[DD-r²SCANH] NaMgYI₆ [#149], cell parameters taken from NaMgBiI₆: calculated band gap = 4.88 eV
[DFT (r2SCAN)] Sr4Mg4SnPb3 [Pm]: ρ = 5.434 g/cm^3, mean nearest-neighbor separation = 3.133 Å, a = 8.254 Å, lattice parameter b = 4.904 Å, lattice parameter c = 8.968 Å, conventional unit cell angle β = 90.13 degrees
[hybrid DFT (HSE06)] TlCu₂InCl₆ [#148], uniaxially strained by -2.25% along [112̄0]: calculated band gap = 2.88 eV
[PET-OMat-S (machine-learned potential)] SrCo₂O₃ [#65], strained +3.38% in shear between [001] and [010]: strain-induced change in total energy = 1.846 meV/atom, tangential stress = 0.988 GPa
[HSE03] ErFeC₂ [#38]: calculated band gap = 0.00 eV
[DFT (PBEsol)] RuRhPtAl [F-43m]: ρ = 12.58 g/cm^3, mean nearest-neighbor separation = 2.634 Å, a = 6.082 Å, average of the 8 shortest interatomic distances from the Rh site = 2.634 Å
[DFT (PBEsol)] VCrB2 [Amm2]: atomic volume = 8.5 A^3/atom
[DFT (r2SCAN)] Sc₄SnSbTe₂ [#10]: average of the 6 shortest interatomic distances from the Sb site = 2.907 Å
[PET-OMAD-S (machine-learned potential)] ordered Hg₀.₅Zn₀.₅S₀.₂₅Te₀.₇₅ [#160] (remark: without LO-TO splitting): highest-frequency Γ mode without LO–TO splitting = 260 1/cm
[DFT (PBEsol)] ordered Cd₀.₇₅Zn₀.₂₅S₀.₂₅Te₀.₂₅Se₀.₅ [#38]: atomic volume = 27.2 A^3/atom
[r²SCAN+rVV10] CoPd₃ [#129]: average DOS within approximately ±0.2 eV of the Fermi level = 1.136 states/eV per atom, spin polarization P close to the Fermi level = -55.67 %
[WC] Cs2MgSnTe4 [I-42m]: atomic volume = 37.6 A^3/atom